Calculated properties

crystal  space group  case  method  remark  mean outward NN displacement Δr around the defect [Å]  largest atomic shift in the host crystal [Å]
Y3Cu7Zn2  C2/m  neutral Cu vacancy (6-fold site), 36-atom cell  r²SCAN  -  0.027  0.048
Y4MnGe8  Pmm2  neutral Mn-on-Ge antisite (site 2 of 8), 26-atom cell  GGA-PBEsol  doubtful  -0.284  0.363
CaY2Rh9  C2/m  neutral Rh vacancy (site 1 of 3), 36-atom cell  r²SCAN  -  -0.055  0.124
GeHfRh  P31m, #157  neutral Rh-on-Hf antisite defect (RhHf), supercell of 27 atoms  r²SCAN  -  -0.029  0.270
CoMn6Pt  P4/mmm, #123  neutral Mn vacancy (VMn) (next to 2 Co, 8 Mn and 2 Pt), supercell of 32 atoms  GGA-PBEsol  doubtful: the cells may be in different spin or electronic states, so their differences needn't come from the stated change  -0.032  0.099
N5TaW4  P-6m2, #187  neutral Ta-on-W antisite defect (TaW) (site 2 of 2), supercell of 40 atoms  r²SCAN  -  -0.002  0.038
In3Ga2As3Sb2  I-4m2  neutral Ga vacancy, 30-atom cell  r²SCAN  -  -0.229  0.415
Br5SbSr4  C2/m, #12  neutral Br vacancy (VBr) (site 3 of 3), supercell of 30 atoms  HSE  -  -0.039  0.076